Calculated properties

Q: What does DFT (r2SCAN) give for Mg2Pd5Te (Pbam, No. 55)?
A: The Mg–Pd nearest-neighbor distance is 2.67 angstrom and the Pd–Te nearest-neighbor distance is 2.71 angstrom.

Task: estimate the DFT (r2SCAN) result for Y2MnIr4P3 (P-4m2, No. 115).
Answer: Ir–P nearest-neighbor distance 2.27 angstrom, Mn–Ir nearest-neighbor distance 2.41 angstrom and Y–P nearest-neighbor distance 3.06 angstrom

Q: What does DFT (r2SCAN) give for Ba2CaUO6 (C2/m, No. 12)?
A: The U–O nearest-neighbor distance is 2.08 angstrom, the Ca–O nearest-neighbor distance is 2.32 angstrom and the Ba–O nearest-neighbor distance is 2.68 angstrom.

Task: estimate the r²SCAN+rVV10 result for Rb2KPdO2 (Pnnm, No. 58).
Answer: Pd–O nearest-neighbor distance 1.95 angstrom, Rb–O nearest-neighbor distance 2.72 angstrom and K–O nearest-neighbor distance 2.81 angstrom